gas-phase reaction Zr(OMe)3(OSiMe3) → Zr(OMe)3 + OSiMe3 by CCSD(T)//PBE0-D3(BJ) (remark: not checked against measurements) => bond dissociation energy at 298 K (as an enthalpy) 555.5 kJ mol⁻¹
gas-phase reaction Co(MeCp)(cod) → Co(cod) + MeCp, cod: 1,5-cyclooctadiene by CCSD(T)//PBE0-D3(BJ) (remark: not checked against measurements; the program warned about an electronic state) => bond dissociation energy at 298 K (as an enthalpy) 484.8 kJ mol⁻¹
the gas-phase reaction Ga(hfac) → Ga + hfac, hfac: hexafluoroacetylacetonato by ωB97M-V//PBE0-D3(BJ) (remark: not checked against measurements) => bond dissociation energy at 298 K (as an enthalpy) 442.1 kJ mol⁻¹, reaction Gibbs free energy at 298 K and 1 bar 399 kJ mol⁻¹, reaction Gibbs free energy at 500 K and 1 bar 368 kJ mol⁻¹, reaction Gibbs free energy at 700 K and 1 bar 337 kJ mol⁻¹
gas-phase reaction GaCl3(CO) → GaCl3 + CO by PBE0-D3(BJ) (remark: this method missed its lab check) => bond dissociation energy at 298 K (as an enthalpy) 32.6 kJ mol⁻¹, reaction entropy change at 298 K, 1 bar 129 J/(mol K)
the gas-phase reaction ZrF4 → ZrF3 + F by ωB97M(2)//PBE0-D3(BJ) (remark: not checked against measurements) => bond dissociation energy at 298 K (as an enthalpy) 648.6 kJ mol⁻¹
gas-phase reaction CCl2 → CCl + Cl by ωB97M(2)//PBE0-D3(BJ) => bond dissociation energy at 298 K (as an enthalpy) 323.3 kJ mol⁻¹
the gas-phase reaction CuCp2 → CuCp + Cp by CCSD(T)//PBE0-D3(BJ) (remark: not checked against measurements; a large T1 diagnostic) => bond dissociation energy at 298 K (as an enthalpy) 208.1 kJ mol⁻¹
gas-phase reaction AuMe3(PEt3) → AuMe3 + PEt3 by PBE0-D3(BJ) (remark: this method missed its lab check) => bond dissociation energy at 298 K (as an enthalpy) 190.6 kJ mol⁻¹, reaction entropy change at 298 K, 1 bar 191 J/(mol K)